First-principles data

Task: estimate the r2SCAN result for VMoGeSi₃ (Amm2).
Answer: longest distance from Mo to its first shell of neighbours 2.704 Å

Q: What does MACE-MPA-0 (machine-learned potential) give for YAlN₂ (P4/mmm) (remark: without LO-TO splitting)?
A: The top optical phonon is 568 cm⁻¹.

Q: What does RPBE give for PbCd2S3 (Cc) (Cc order)?
A: The volume is 30 Å³ per atom.

Q: What does Stillinger-Weber (force field) give for CdHgSeTe (I4̄m2)?
A: The volume is 31 Å³ per atom.